r²SCAN + transition-state theory with r²SCAN vibrations run on Re2Al (space group I4/mmm, no. 139), stoichiometric composition (remark: this method missed its lab check on diffusion in compounds; a lower path may exist) finished: Arrhenius activation energy at 300 °C of the net-transport (not tracer) diffusivity of Al (in the basal plane) = 5.60 eV, log10 of the net-transport (not tracer) diffusivity of Al in cm²/s at 100 °C (in the basal plane) = -75.0, log10 of the net-transport (not tracer) diffusivity of Al in cm²/s at 300 °C (in the basal plane) = -48.7, log10 of the net-transport (not tracer) diffusivity of Al in cm²/s at 400 °C (in the basal plane) = -41.3, prefactor of the net-transport (not tracer) diffusivity of Al (in the basal plane) = 4 cm²/s, activation volume of the net-transport (not tracer) diffusivity of Al (in the basal plane) = 1.09 atomic volumes
r²SCAN + transition-state theory with r²SCAN vibrations run on Cu3Al (space group Pmmn, no. 59), Al content 0.2 at.% above stoichiometry, b axis longer than a (remark: this method missed its lab check on diffusion in compounds; leaves out a mechanism that could be faster; a lower path may exist) finished: Arrhenius activation energy at 300 °C of the net-transport (not tracer) diffusivity of Al (along c) = 1.80 eV, log10 of the net-transport (not tracer) diffusivity of Al in cm²/s at 100 °C (along c) = -28.6, log10 of the net-transport (not tracer) diffusivity of Al in cm²/s at 300 °C (along c) = -20.2, log10 of the net-transport (not tracer) diffusivity of Al in cm²/s at 400 °C (along c) = -17.8, prefactor of the net-transport (not tracer) diffusivity of Al (along c) = 4e-05 cm²/s, activation volume of the net-transport (not tracer) diffusivity of Al (along c) = 0.84 atomic volumes
PBEsol + transition-state theory with r²SCAN vibrations run on NiAl (nickel monoaluminide) (space group Pm-3m, no. 221), 0.2 at.% Al-rich (remark: the same calculation in r2SCAN missed its lab check on diffusion in compounds; a lower path may exist) finished: Arrhenius activation energy at 300 °C of the net-transport (not tracer) diffusivity of Al = 3.31 eV, log10 of the net-transport (not tracer) diffusivity of Al in cm²/s at 100 °C = -45.8, log10 of the net-transport (not tracer) diffusivity of Al in cm²/s at 300 °C = -30.7, log10 of the net-transport (not tracer) diffusivity of Al in cm²/s at 400 °C = -26.3
r²SCAN + transition-state theory with r²SCAN vibrations run on Pt2Al3 (space group P-3m1, no. 164), stoichiometric composition (remark: this method missed its lab check on diffusion in compounds; a lower path may exist) finished: Arrhenius activation energy at 300 °C of the net-transport (not tracer) diffusivity of Al (along c) = 2.17 eV, log10 of the net-transport (not tracer) diffusivity of Al in cm²/s at 100 °C (along c) = -30.9, log10 of the net-transport (not tracer) diffusivity of Al in cm²/s at 300 °C (along c) = -20.6, log10 of the net-transport (not tracer) diffusivity of Al in cm²/s at 400 °C (along c) = -17.8, prefactor of the net-transport (not tracer) diffusivity of Al (along c) = 0.03 cm²/s, activation volume of the net-transport (not tracer) diffusivity of Al (along c) = -0.46 atomic volumes
r²SCAN + transition-state theory with r²SCAN vibrations run on Al3Ti (titanium trialuminide) (space group I4/mmm, no. 139), Al-rich by 0.2 at.%, D0_22 phase (remark: this method missed its lab check on diffusion in compounds) finished: Arrhenius activation energy at 300 °C of the net-transport (not tracer) diffusivity of Al (in the basal plane) = 3.07 eV, log10 of the net-transport (not tracer) diffusivity of Al in cm²/s at 100 °C (in the basal plane) = -43.1, log10 of the net-transport (not tracer) diffusivity of Al in cm²/s at 300 °C (in the basal plane) = -28.7, log10 of the net-transport (not tracer) diffusivity of Al in cm²/s at 400 °C (in the basal plane) = -24.6, prefactor of the net-transport (not tracer) diffusivity of Al (in the basal plane) = 0.02 cm²/s, activation volume of the net-transport (not tracer) diffusivity of Al (in the basal plane) = 0.58 atomic volumes
r²SCAN + transition-state theory with r²SCAN vibrations run on ZrAl (space group Cmcm, no. 63), 0.2 at.% Zr-rich (remark: this method missed its lab check on diffusion in compounds; a lower path may exist) finished: Arrhenius activation energy at 300 °C of the net-transport (not tracer) diffusivity of Al (along b) = 3.55 eV, log10 of the net-transport (not tracer) diffusivity of Al in cm²/s at 100 °C (along b) = -51.5, log10 of the net-transport (not tracer) diffusivity of Al in cm²/s at 300 °C (along b) = -34.7, log10 of the net-transport (not tracer) diffusivity of Al in cm²/s at 400 °C (along b) = -30.1, prefactor of the net-transport (not tracer) diffusivity of Al (along b) = 0.0003 cm²/s, activation volume of the net-transport (not tracer) diffusivity of Al (along b) = 0.48 atomic volumes
PBEsol + transition-state theory with r²SCAN vibrations run on Mo3Al (space group Pm-3n), stoichiometric crystal (remark: the same calculation in r2SCAN missed its lab check on diffusion in compounds; a lower path may exist) finished: Arrhenius activation energy at 300 °C of the net-transport (not tracer) diffusivity of Al = 7.21 eV, log10 of the net-transport (not tracer) diffusivity of Al in cm²/s at 100 °C = -94.6, log10 of the net-transport (not tracer) diffusivity of Al in cm²/s at 300 °C = -60.6, log10 of the net-transport (not tracer) diffusivity of Al in cm²/s at 400 °C = -51.2
PBEsol + transition-state theory with r²SCAN vibrations run on Al2Ti (space group Cmmm, no. 65), Al content 0.2 at.% above stoichiometry, b axis longer than a (remark: the same calculation in r2SCAN missed its lab check on diffusion in compounds; a lower path may exist) finished: Arrhenius activation energy at 300 °C of the net-transport (not tracer) diffusivity of Al (along c) = 3.17 eV, log10 of the net-transport (not tracer) diffusivity of Al in cm²/s at 100 °C (along c) = -43.3, log10 of the net-transport (not tracer) diffusivity of Al in cm²/s at 300 °C (along c) = -28.4, log10 of the net-transport (not tracer) diffusivity of Al in cm²/s at 400 °C (along c) = -24.2
PBEsol + transition-state theory with r²SCAN vibrations run on Zr4Al3 (space group P6/mmm, no. 191), 0.2 at.% Al-rich (remark: the same calculation in r2SCAN missed its lab check on diffusion in compounds; leaves out a mechanism that could be faster; a lower path may exist) finished: Arrhenius activation energy at 300 °C of the net-transport (not tracer) diffusivity of Al (along c) = 4.26 eV, log10 of the net-transport (not tracer) diffusivity of Al in cm²/s at 100 °C (along c) = -57.7, log10 of the net-transport (not tracer) diffusivity of Al in cm²/s at 300 °C (along c) = -37.7, log10 of the net-transport (not tracer) diffusivity of Al in cm²/s at 400 °C (along c) = -32.1
RPBE + transition-state theory with r²SCAN vibrations run on Al8Mo3 (space group C2/m, no. 12), stoichiometric compound, cell setting with β = 101° (remark: the same calculation in r2SCAN missed its lab check on diffusion in compounds; a lower path may exist) finished: Arrhenius activation energy at 300 °C of the net-transport (not tracer) diffusivity of Al (along a) = 2.94 eV, log10 of the net-transport (not tracer) diffusivity of Al in cm²/s at 100 °C (along a) = -40.5, log10 of the net-transport (not tracer) diffusivity of Al in cm²/s at 300 °C (along a) = -26.6, log10 of the net-transport (not tracer) diffusivity of Al in cm²/s at 400 °C (along a) = -22.8
PBEsol + transition-state theory with r²SCAN vibrations run on Cu2Al3 (space group P-3m1), stoichiometric crystal (remark: the same calculation in r2SCAN missed its lab check on diffusion in compounds; a lower path may exist) finished: Arrhenius activation energy at 300 °C of the net-transport (not tracer) diffusivity of Al (along c) = 1.18 eV, log10 of the net-transport (not tracer) diffusivity of Al in cm²/s at 100 °C (along c) = -17.9, log10 of the net-transport (not tracer) diffusivity of Al in cm²/s at 300 °C (along c) = -12.4, log10 of the net-transport (not tracer) diffusivity of Al in cm²/s at 400 °C (along c) = -10.8
RPBE + transition-state theory with r²SCAN vibrations run on Al4Ca (space group I4/mmm, no. 139), 0.2 at.% Ca-rich (remark: the same calculation in r2SCAN missed its lab check on diffusion in compounds; a lower path may exist) finished: Arrhenius activation energy at 300 °C of the net-transport (not tracer) diffusivity of Al (along c) = 0.44 eV, log10 of the net-transport (not tracer) diffusivity of Al in cm²/s at 100 °C (along c) = -9.5, log10 of the net-transport (not tracer) diffusivity of Al in cm²/s at 300 °C (along c) = -7.4, log10 of the net-transport (not tracer) diffusivity of Al in cm²/s at 400 °C (along c) = -6.8
PBEsol + transition-state theory with r²SCAN vibrations run on Pd2Al3 (space group P-3m1, no. 164), 0.2 at.% Al-rich (remark: the same calculation in r2SCAN missed its lab check on diffusion in compounds; a lower path may exist) finished: Arrhenius activation energy at 300 °C of the net-transport (not tracer) diffusivity of Al (along c) = 0.67 eV, log10 of the net-transport (not tracer) diffusivity of Al in cm²/s at 100 °C (along c) = -11.9, log10 of the net-transport (not tracer) diffusivity of Al in cm²/s at 300 °C (along c) = -8.6, log10 of the net-transport (not tracer) diffusivity of Al in cm²/s at 400 °C (along c) = -7.7
r²SCAN + transition-state theory with r²SCAN vibrations run on Al5Mo (space group R-3c, no. 167), 0.2 at.% Al-rich (remark: this method missed its lab check on diffusion in compounds; a lower path may exist) finished: Arrhenius activation energy at 300 °C of the net-transport (not tracer) diffusivity of Al (in the basal plane) = 1.60 eV, log10 of the net-transport (not tracer) diffusivity of Al in cm²/s at 100 °C (in the basal plane) = -23.0, log10 of the net-transport (not tracer) diffusivity of Al in cm²/s at 300 °C (in the basal plane) = -15.5, log10 of the net-transport (not tracer) diffusivity of Al in cm²/s at 400 °C (in the basal plane) = -13.4, prefactor of the net-transport (not tracer) diffusivity of Al (in the basal plane) = 0.04 cm²/s, activation volume of the net-transport (not tracer) diffusivity of Al (in the basal plane) = 0.89 atomic volumes
PBEsol + transition-state theory with r²SCAN vibrations run on Ni5Al3 (space group Cmmm, no. 65), Al content 0.2 at.% above stoichiometry, b axis longer than a (remark: the same calculation in r2SCAN missed its lab check on diffusion in compounds; a lower path may exist) finished: Arrhenius activation energy at 300 °C of the net-transport (not tracer) diffusivity of Al (along c) = 2.78 eV, log10 of the net-transport (not tracer) diffusivity of Al in cm²/s at 100 °C (along c) = -39.6, log10 of the net-transport (not tracer) diffusivity of Al in cm²/s at 300 °C (along c) = -26.9, log10 of the net-transport (not tracer) diffusivity of Al in cm²/s at 400 °C (along c) = -23.1
RPBE + transition-state theory with r²SCAN vibrations run on Al2Ca (space group Fd-3m, no. 227), stoichiometric composition (remark: the same calculation in r2SCAN missed its lab check on diffusion in compounds; a lower path may exist) finished: Arrhenius activation energy at 300 °C of the net-transport (not tracer) diffusivity of Al = 1.93 eV, log10 of the net-transport (not tracer) diffusivity of Al in cm²/s at 100 °C = -26.7, log10 of the net-transport (not tracer) diffusivity of Al in cm²/s at 300 °C = -17.6, log10 of the net-transport (not tracer) diffusivity of Al in cm²/s at 400 °C = -15.1
PBEsol + transition-state theory with r²SCAN vibrations run on PdAl (space group P2_13, no. 198), 0.2 at.% Al-rich (remark: the same calculation in r2SCAN missed its lab check on diffusion in compounds) finished: Arrhenius activation energy at 300 °C of the net-transport (not tracer) diffusivity of Al = 3.15 eV, log10 of the net-transport (not tracer) diffusivity of Al in cm²/s at 100 °C = -43.4, log10 of the net-transport (not tracer) diffusivity of Al in cm²/s at 300 °C = -28.7, log10 of the net-transport (not tracer) diffusivity of Al in cm²/s at 400 °C = -24.6
PBEsol + transition-state theory with r²SCAN vibrations run on Al3Ni (space group Pnma), stoichiometric crystal (remark: the same calculation in r2SCAN missed its lab check on diffusion in compounds; leaves out a mechanism that could be faster; a lower path may exist) finished: Arrhenius activation energy at 300 °C of the net-transport (not tracer) diffusivity of Al (along a) = 2.14 eV, log10 of the net-transport (not tracer) diffusivity of Al in cm²/s at 100 °C (along a) = -30.1, log10 of the net-transport (not tracer) diffusivity of Al in cm²/s at 300 °C (along a) = -20.1, log10 of the net-transport (not tracer) diffusivity of Al in cm²/s at 400 °C (along a) = -17.3
r²SCAN + transition-state theory with r²SCAN vibrations run on AuAl2 (space group Fm-3m), 0.2 at.% excess Au (remark: this method missed its lab check on diffusion in compounds; a lower path may exist) finished: Arrhenius activation energy at 300 °C of the net-transport (not tracer) diffusivity of Al = 2.14 eV, log10 of the net-transport (not tracer) diffusivity of Al in cm²/s at 100 °C = -30.5, log10 of the net-transport (not tracer) diffusivity of Al in cm²/s at 300 °C = -20.6, log10 of the net-transport (not tracer) diffusivity of Al in cm²/s at 400 °C = -17.8, prefactor of the net-transport (not tracer) diffusivity of Al = 0.02 cm²/s, activation volume of the net-transport (not tracer) diffusivity of Al = 0.97 atomic volumes
PBEsol + transition-state theory with r²SCAN vibrations run on Al2Lu (space group Fd-3m), 0.2 at.% excess Lu (remark: the same calculation in r2SCAN missed its lab check on diffusion in compounds; a lower path may exist) finished: Arrhenius activation energy at 300 °C of the net-transport (not tracer) diffusivity of Al = 1.81 eV, log10 of the net-transport (not tracer) diffusivity of Al in cm²/s at 100 °C = -26.7, log10 of the net-transport (not tracer) diffusivity of Al in cm²/s at 300 °C = -18.2, log10 of the net-transport (not tracer) diffusivity of Al in cm²/s at 400 °C = -15.8
PBEsol + transition-state theory with r²SCAN vibrations run on AuAl (space group P2_1/m, no. 11), Au-rich by 0.2 at.%, β = 92° (remark: the same calculation in r2SCAN missed its lab check on diffusion in compounds; a lower path may exist) finished: Arrhenius activation energy at 300 °C of the net-transport (not tracer) diffusivity of Al (across (001)) = 1.38 eV, log10 of the net-transport (not tracer) diffusivity of Al in cm²/s at 100 °C (across (001)) = -20.9, log10 of the net-transport (not tracer) diffusivity of Al in cm²/s at 300 °C (across (001)) = -14.4, log10 of the net-transport (not tracer) diffusivity of Al in cm²/s at 400 °C (across (001)) = -12.6
r²SCAN + transition-state theory with r²SCAN vibrations run on CuAl2 (copper dialuminide) (space group I4/mcm, no. 140), stoichiometric composition (remark: this method missed its lab check on diffusion in compounds; a lower path may exist) finished: Arrhenius activation energy at 300 °C of the net-transport (not tracer) diffusivity of Al (along c) = 1.79 eV, log10 of the net-transport (not tracer) diffusivity of Al in cm²/s at 100 °C (along c) = -25.7, log10 of the net-transport (not tracer) diffusivity of Al in cm²/s at 300 °C (along c) = -17.3, log10 of the net-transport (not tracer) diffusivity of Al in cm²/s at 400 °C (along c) = -15.0, prefactor of the net-transport (not tracer) diffusivity of Al (along c) = 0.03 cm²/s, activation volume of the net-transport (not tracer) diffusivity of Al (along c) = 1.12 atomic volumes
PBEsol + transition-state theory with r²SCAN vibrations run on PtAl2 (platinum dialuminide) (space group Fm-3m, no. 225), 0.2 at.% Pt-rich (remark: the same calculation in r2SCAN missed its lab check on diffusion in compounds; a lower path may exist) finished: Arrhenius activation energy at 300 °C of the net-transport (not tracer) diffusivity of Al = 1.82 eV, log10 of the net-transport (not tracer) diffusivity of Al in cm²/s at 100 °C = -25.2, log10 of the net-transport (not tracer) diffusivity of Al in cm²/s at 300 °C = -16.6, log10 of the net-transport (not tracer) diffusivity of Al in cm²/s at 400 °C = -14.3
PBEsol + transition-state theory with r²SCAN vibrations run on Al3Sc (scandium trialuminide) (space group Pm-3m, no. 221), 0.2 at.% Sc-rich (remark: the same calculation in r2SCAN missed its lab check on diffusion in compounds; a lower path may exist) finished: Arrhenius activation energy at 300 °C of the net-transport (not tracer) diffusivity of Al = 1.85 eV, log10 of the net-transport (not tracer) diffusivity of Al in cm²/s at 100 °C = -27.5, log10 of the net-transport (not tracer) diffusivity of Al in cm²/s at 300 °C = -18.8, log10 of the net-transport (not tracer) diffusivity of Al in cm²/s at 400 °C = -16.3
PBEsol + transition-state theory with r²SCAN vibrations run on Al3Ta (tantalum trialuminide) (space group I4/mmm, no. 139), Ta-rich by 0.2 at.%, D0_22 phase (remark: the same calculation in r2SCAN missed its lab check on diffusion in compounds; a lower path may exist) finished: Arrhenius activation energy at 300 °C of the net-transport (not tracer) diffusivity of Al (in the basal plane) = 2.31 eV, log10 of the net-transport (not tracer) diffusivity of Al in cm²/s at 100 °C (in the basal plane) = -33.2, log10 of the net-transport (not tracer) diffusivity of Al in cm²/s at 300 °C (in the basal plane) = -22.4, log10 of the net-transport (not tracer) diffusivity of Al in cm²/s at 400 °C (in the basal plane) = -19.4
PBEsol + transition-state theory with r²SCAN vibrations run on RhAl (rhodium aluminide) (space group Pm-3m, no. 221), stoichiometric composition (remark: the same calculation in r2SCAN missed its lab check on diffusion in compounds; a lower path may exist) finished: Arrhenius activation energy at 300 °C of the net-transport (not tracer) diffusivity of Al = 3.07 eV, log10 of the net-transport (not tracer) diffusivity of Al in cm²/s at 100 °C = -43.8, log10 of the net-transport (not tracer) diffusivity of Al in cm²/s at 300 °C = -29.4, log10 of the net-transport (not tracer) diffusivity of Al in cm²/s at 400 °C = -25.4
PBEsol + transition-state theory with r²SCAN vibrations run on Al3Zr (zirconium trialuminide) (space group I4/mmm, no. 139), D0_23 structure, 0.2 at.% excess Zr (remark: the same calculation in r2SCAN missed its lab check on diffusion in compounds; a lower path may exist) finished: Arrhenius activation energy at 300 °C of the net-transport (not tracer) diffusivity of Al (in the basal plane) = 2.18 eV, log10 of the net-transport (not tracer) diffusivity of Al in cm²/s at 100 °C (in the basal plane) = -32.1, log10 of the net-transport (not tracer) diffusivity of Al in cm²/s at 300 °C (in the basal plane) = -21.9, log10 of the net-transport (not tracer) diffusivity of Al in cm²/s at 400 °C (in the basal plane) = -19.0
r²SCAN + transition-state theory with r²SCAN vibrations run on Zr3Al (space group Pm-3m, no. 221), 0.2 at.% Zr-rich (remark: this method missed its lab check on diffusion in compounds; leaves out a mechanism that could be faster; a lower path may exist) finished: Arrhenius activation energy at 300 °C of the net-transport (not tracer) diffusivity of Al = 4.40 eV, log10 of the net-transport (not tracer) diffusivity of Al in cm²/s at 100 °C = -55.8, log10 of the net-transport (not tracer) diffusivity of Al in cm²/s at 300 °C = -36.5, log10 of the net-transport (not tracer) diffusivity of Al in cm²/s at 400 °C = -30.7, prefactor of the net-transport (not tracer) diffusivity of Al = 100 cm²/s, activation volume of the net-transport (not tracer) diffusivity of Al = 0.69 atomic volumes
PBEsol + transition-state theory with r²SCAN vibrations run on Al3Lu (space group Pm-3m, no. 221), 0.2 at.% Al-rich (remark: the same calculation in r2SCAN missed its lab check on diffusion in compounds; a lower path may exist) finished: Arrhenius activation energy at 300 °C of the net-transport (not tracer) diffusivity of Al = 1.80 eV, log10 of the net-transport (not tracer) diffusivity of Al in cm²/s at 100 °C = -25.5, log10 of the net-transport (not tracer) diffusivity of Al in cm²/s at 300 °C = -16.9, log10 of the net-transport (not tracer) diffusivity of Al in cm²/s at 400 °C = -14.6
r²SCAN + transition-state theory with r²SCAN vibrations run on Al3Nb (space group I4/mmm), stoichiometric crystal, D022 structure (remark: this method missed its lab check on diffusion in compounds; leaves out a mechanism that could be faster; a lower path may exist) finished: Arrhenius activation energy at 300 °C of the net-transport (not tracer) diffusivity of Al (in the basal plane) = 3.13 eV, log10 of the net-transport (not tracer) diffusivity of Al in cm²/s at 100 °C (in the basal plane) = -43.3, log10 of the net-transport (not tracer) diffusivity of Al in cm²/s at 300 °C (in the basal plane) = -28.5, log10 of the net-transport (not tracer) diffusivity of Al in cm²/s at 400 °C (in the basal plane) = -24.4, prefactor of the net-transport (not tracer) diffusivity of Al (in the basal plane) = 0.09 cm²/s, activation volume of the net-transport (not tracer) diffusivity of Al (in the basal plane) = 1.01 atomic volumes
r²SCAN + transition-state theory with r²SCAN vibrations run on CuAl (space group C2/m), 0.2 at.% excess Cu, cell with β = 125° (remark: this method missed its lab check on diffusion in compounds; leaves out a mechanism that could be faster; a lower path may exist) finished: Arrhenius activation energy at 300 °C of the net-transport (not tracer) diffusivity of Al (along c) = 1.78 eV, log10 of the net-transport (not tracer) diffusivity of Al in cm²/s at 100 °C (along c) = -26.1, log10 of the net-transport (not tracer) diffusivity of Al in cm²/s at 300 °C (along c) = -17.7, log10 of the net-transport (not tracer) diffusivity of Al in cm²/s at 400 °C (along c) = -15.4, prefactor of the net-transport (not tracer) diffusivity of Al (along c) = 0.008 cm²/s, activation volume of the net-transport (not tracer) diffusivity of Al (along c) = 0.90 atomic volumes
PBEsol + transition-state theory with r²SCAN vibrations run on PtAl (space group P2_13, no. 198), stoichiometric composition (remark: the same calculation in r2SCAN missed its lab check on diffusion in compounds; a lower path may exist) finished: Arrhenius activation energy at 300 °C of the net-transport (not tracer) diffusivity of Al = 2.91 eV, log10 of the net-transport (not tracer) diffusivity of Al in cm²/s at 100 °C = -40.4, log10 of the net-transport (not tracer) diffusivity of Al in cm²/s at 300 °C = -26.7, log10 of the net-transport (not tracer) diffusivity of Al in cm²/s at 400 °C = -22.9